Calculated properties

Crystal, Space group, Case, Functional, Remark, Result
SiGe (F-43m) with Tl on 1.56% of the Ge sites (3.7×10²⁰ cm⁻³), -, "ordered alloy, periodic array of neutral dopants, at the undoped r2SCAN lattice, no spin-orbit coupling", LAK on r2SCAN geometries, not checked against measurements, energy of the conduction valley at L relative to the band edge (undoped host) 0.451 eV; change on doping in the energy of the conduction valley at L relative to the band edge -0.006 eV
the gas-phase reaction BiH2(CF3) → BiH + CHF3, -, -, ωB97M-V//PBE0-D3(BJ), not checked against measurements; spin-orbit coupling is treated only roughly, reaction enthalpy at 298 K -33.7 kJ/mol; Gibbs energy of reaction at 298 K and 1 bar -71 kJ/mol; Gibbs energy of reaction at 500 K and 1 bar -95 kJ/mol; Gibbs energy of reaction at 700 K and 1 bar -119 kJ/mol
*CHCCH → *CHCC + *H on the Co/Si-terminated CoSi2(110) facet, -, -, optB88-vdW//rev-vdW-DF2, the same calculation in rev-vdW-DF2 missed its lab check, activation barrier from the adsorbed reactant 0.85 eV
Rh(cyclo[CCHCHCHCH])(cod) adsorbed on Rh(111), -, "cod: 1,5-cyclooctadiene", RPBE//rev-vdW-DF2, the same calculation in rev-vdW-DF2 missed its lab check, "formation energy (against Rh(s), CH4(g) and H2(g)) 15.34 eV"
electron-induced dipolar dissociation of gaseous AsOCl2 into Cl⁻ and AsOCl⁺, -, -, r2SCAN-D4//ωB97X-D3(BJ), not checked against measurements, thermochemical threshold energy at 0 K 8.56 eV
amorphous Ta2O5 with 4.7 OH per nm², -, "reaction O-H* + MoOCl4 → O-MoCl4(OH)*, 1.27 nm² cell", optB88-vdW//r2SCAN+rVV10, r2SCAN+rVV10 missed its lab check on barriers; one patch of a glass that a learned potential made; the slab has a lower form, transition-state energy (relative to the separated reactants) -0.85 eV
co-substituted antipolar Pbca-ZrO2 with Gd at a cation fraction of 6.25% and F at an anion fraction of 3.12%, -, "no applied stress, one SQS realization with cell contents Zr30Gd2O62F2", HSE06 on r2SCAN+rVV10 geometries, not checked against measurements; 4f levels left out, computed band gap (counting any defect levels) 5.45 eV
a-SiO2 with a surface OH coverage of 4.1 per nm², -, "reaction C2F3O2* + H* → CF3COOH at a full inhibitor layer of CF3COOH (bound by CF3COOH + OH* → C2O2F3* + H2O; 3.4 per nm²), slab cell with a surface area of 1.45 nm²", r2SCAN+rVV10, one patch of a glass that a learned potential made; the slab has a lower form, Bader charge of the reacting Si atom at the transition state 3.36 e; Bader charge of the reacting H atom at the transition state 0.65 e
gaseous Co(dmamp)2, -, dmamp: 1-dimethylamino-2-methyl-2-propoxo, ωB97M-V//PBE0-D3(BJ), -, ground-state spin multiplicity 2
monoclinic HfO2, "P21/c, no. 14", "Sr_Hf center, Δμi = 0 for all elements, relative to the elemental phases", rev-vdW-DF2 with HSE06 band edges, not checked against measurements, formation energy with Fermi level in mid gap 4.33 eV; most stable charge with Fermi level in mid gap -2 e
3C-SiC, F-43m, "Rh on C's site, in the growth that favours it most, with chemical potentials relative to the elements of -1.1 eV for Rh and 0 eV for C", r2SCAN with HSE06 band edges + a hydrogenic model with r2SCAN's band mass, not converged with the cell's size; not checked against measurements, formation energy with Fermi level at valence band top (charge 0) 5.19 eV
"bare WC(0001), ending in W", -, "reaction SiMe3(NMe2) → C5H14NSi* + H* (by C-H scission; SiMe3(NMe2) = (dimethylamino)trimethylsilane), slab cell with a surface area of 0.88 nm²", optB88-vdW//r2SCAN+rVV10, not checked against measurements, "reaction energy (from the separated reactants to the adsorbed products, with the surface annealed) -2.63 eV"
the reaction MoO2Br2(g) + 3 HCOOH(g) → Mo(s) + 3 CO2(g) + 2 HBr(g) + 2 H2O(g), -, -, ωB97M(2) with measured sublimation enthalpies, the same calculation in ωB97M-V missed its lab check, reaction enthalpy at 298 K -0.45 eV
single Li adatom on suspended monolayer 1H (trigonal prismatic) MoS2 with one Mo site occupied by Nb, -, -, rev-vdW-DF2 on r2SCAN+rVV10 geometries, the same calculation in r2SCAN+rVV10 missed its lab check, "binding energy (at its deepest site, against the free atom, positive if bound) 3.64 eV; energy relative to the free atom (at the transition state for passing through) 1.94 eV; energy relative to an adatom on the pristine sheet (at its deepest site) -1.92 eV; energy relative to an adatom on the pristine sheet (at the transition state for passing through) 3.66 eV"
unsupported 3-cation-layer ZrO2 (-101) slab cleaved from the monoclinic P21/c phase, -, clean surface, r2SCAN+rVV10, "not checked against measurements; the film left that phase as it relaxed, and what it became depends on the search", excess stress per face along the cell's 5.23 Å edge (positive if tensile) -2.45 N/m; excess stress per face perpendicular to the cell's 5.23 Å edge (positive if tensile) 2.67 N/m; magnitude of the shear excess stress per face along the cell's 5.23 Å edge 0.11 N/m
vacancy on the Si sublattice at the Ca-terminated (010) surface of CrB-type CaSi, -, "unreconstructed, termination with the lowest surface energy", RPBE, the same calculation in r2SCAN missed its lab check on pure metals' adatoms; uses lower magnetic states in which it wasn't relaxed, "migration barrier (along [001]) 1.83 eV; activation energy of diffusion, formation plus migration (along [001], stoichiometric crystal at 300 °C) 2.85 eV; migration barrier (across [001]) 2.83 eV; activation energy of diffusion, formation plus migration (across [001], stoichiometric crystal at 300 °C) 3.85 eV"
one N atom replacing one O atom in amorphous In-Zn oxide (In:Zn atomic ratio 5:1), -, "O site originally coordinated by three In atoms at 2.06, 2.13 and 2.24 Å", DFT-HSE06, "a learned potential made the glass; not checked against measurements, and a related check on crystals missed; a single hole may be bound too weakly; one site in one model", transition level below conduction band (0/-1) -0.14 eV; transition level above valence band (0/-1) 2.03 eV
reaction ring-C6* → chain-C6* on Co/Si-terminated CoSi(100), -, "chain-C6: a chain of bare carbon atoms, ring-C6: a ring of bare carbon atoms", r2SCAN+rVV10//rev-vdW-DF2, not checked against measurements; the surface itself rearranges; the slab's lower magnetic state isn't used, reaction energy (each species adsorbed separately) -0.99 eV
gaseous Ir(EtCp)(C2H4), -, name: (ethylcyclopentadienyl)(ethylene)iridium, binary-encounter-Bethe (BEB) theory on Hartree-Fock orbitals with an ωB97M-V threshold, not checked against measurements; Hartree-Fock's electronic state may differ from DFT's, "electron-impact ionization rate coefficient (Maxwellian electrons, kT = 2 eV) 1.4e-15 m³/s; electron-impact ionization rate coefficient (Maxwellian electrons, kT = 3 eV) 8.2e-15 m³/s; electron-impact ionization rate coefficient (Maxwellian electrons, kT = 5 eV) 4.4e-14 m³/s; electron-impact ionization rate coefficient (Maxwellian electrons, kT = 10 eV) 2e-13 m³/s"
theta-Al2O3, C2/m, "N migration by the vacancy mechanism, path: the lowest for long-range travel along one line, on O's site, paired with a vacancy of O, charge +1", DFT-PBEsol, a rival form or path lies close; not checked against measurements, migration volume (positive if pressure raises the barrier) -3.9 Å³; slope of the migration barrier with tensile biaxial strain in the (001) plane 180 meV/%; slope of the migration barrier with tensile strain under uniaxial stress along [100] 257 meV/%
gas-phase dissociation Bi(NMe2)2⁻ → Bi(NMe2)⁻ + NMe2, -, -, ωB97M-V//ωB97X-D3(BJ), not checked against measurements, dissociation energy at 0 K 1.66 eV
hydrolysis of the Sn–O bond in the SnO2 cluster model Sn(OH)3-OSn(OH)3 by H2O in aqueous solution, -, "hydrolyzed in pure water, 2 more waters included explicitly", PBE0-D3(BJ)/SMD//B3LYP-D4, "this method missed its lab check; rough, as its top isn't a saddle; the metal has fewer neighbors than in many solids, so may react far more easily than its film; the metal may hold too few waters; ωB97M-V's barriers on metals are below measured ones; forms with a further bridge, which can be much lower, were left out", "Gibbs energy barrier at 25 °C (largest rise from the reactants or any minimum reached first) 37.6 kJ/mol; log10 of the Eyring rate per bond in s⁻¹ (25 °C, in pure water) 6.2"
Si-rich a-SiN:H with 13 at.% H (Si52N56H16 model), -, "reaction Si-N + NH3 → Si-NH2 + H-N of one molecule with one Si-N bond, at one 1.75 Å bond picked for a low transition state, with the attacked Si bonded to 3 N and 1 Si, and the leaving N to 1 H and 2 Si at angles of 109° and 123° to the bond", transition-state theory on r2SCAN+rVV10, not checked against measurements; the glass is a bond-switching model; the attacked bond doesn't fully break; no tunnelling or back reaction, "log10 of the prefactor in s⁻¹ (including the zero-point term, 900 °C) 13.6"
reactant complex of the gas-phase abstraction Ru(CH2CHCHCH2)(PhEt) + Cl → Ru(cyclo[C(CHCH3)CHCHCHCHCH])(CH2CHCHCH2) + HCl, -, doublet; PhEt: ethylbenzene, PW6B95-D3(BJ)//ωB97X-D3(BJ), not checked against measurements, enthalpy at 298 K relative to the separated reactants -170.6 kJ/mol
gas-phase dissociation CuCp(NH3) → CuCp + NH3, -, -, ωB97M-V//ωB97X-D3(BJ), not checked against measurements, bond dissociation energy at 0 K 1.41 eV
a-In-Zn-O (cation ratio In:Zn = 1:5), -, "Zn atom (bonded to 4 O; to 5 O without the defect; 2.05 Å from the defect) at an O vacancy (charge +2; the missing O was bonded to 4 Zn; nearest metals Zn at 2.1 Å, Zn at 2.5 Å, Zn at 2.6 Å, Zn at 2.7 Å and Zn at 3.7 Å)", DFT-r2SCAN, "not checked against measurements; a learned potential made the glass; includes a lasting rearrangement of the glass; without the cell's charged background, about 0.2 eV higher per unit of positive charge; with the core hole its sign may differ", initial-state Zn 1s binding-energy shift (relative to its element's mean in the defect-free film) 0.54 eV; initial-state Zn 1s binding-energy shift (relative to the same atom without the defect) 0.39 eV
gaseous InH(OMe)⁻, -, "singlet, anion of: hydrido(methoxo)indium", ωB97X-D3(BJ), -, Hirshfeld charge on the In atom -0.16 e; Hirshfeld charge on the lone H on the central In -0.28 e; Hirshfeld charge on the methoxo ligand -0.56 e
gas-phase dissociation Cu(acac)(C2H4) → Cu(acac) + C2H4, -, acac: acetylacetonato, ωB97M-V//ωB97X-D3(BJ), not checked against measurements, bond dissociation energy at 0 K 1.49 eV
"aqueous Ti(OH)2F-OTi(OH)3 + HF2⁻ reaction (Ti–O cleavage, TiO2 cluster model)", -, "pathway with the entering group first bound to the metal, at 1 M etchant with 3 more explicit waters", LC-ωPBE-D3(BJ)/SMD//B3LYP-D4, "this method missed its lab check; the metal has fewer neighbors than in many solids, so may react far more easily than its film; the metal may hold too few waters; ωB97M-V's barriers on metals are below measured ones; forms with a further bridge, which can be much lower, were left out", "Gibbs energy barrier at 25 °C (largest rise from the reactants or any minimum reached first) 54.0 kJ/mol; log10 of the Eyring rate per bond in s⁻¹ (25 °C, 1 mol/L of etchant) 3.3"
dissociative attachment process e + CrO2H2 → O⁻ + Cr(O)H2 in the gas phase, -, -, r2SCAN-D4//ωB97X-D3(BJ), not checked against measurements; the double hybrid and the other functionals disagree, thermochemical threshold energy at 0 K 3.97 eV
InGaZnO4 in the amorphous state, -, "O atom (bonded to 3 In and 1 Zn at 2.04 to 2.20 Å), no defects, quench #3", HSE06 on r2SCAN geometries, such values missed their lab check; a learned potential made the glass, quadrupole coupling C_Q of ¹⁷O 1.85 MHz
clean hexagonal La2O3(0001), -, "surface O atom (bonded to 6 La; 1.9 Å below the adsorbate-free surface's top heavy atom) beside the adsorbed product of the step Hf(NMe2)4 → Hf(NMe2)3* + NMe2*, surface concentration Γ = 0.83 nm⁻²", PBEsol ΔSCF on r2SCAN+rVV10 geometries, "its lab check passed, but had no case like this; the substrate's O line converged slowly; the product may have lower forms; a little less sure, as it converged slowly", core-level O 1s binding-energy shift (relative to the substrate's own line) -0.25 eV